DFT (r2SCAN) predicts that a (113)-oriented tetragonal ScSiSb surface in P4/nmm has a surface energy per unit area of 0.67 J/m2.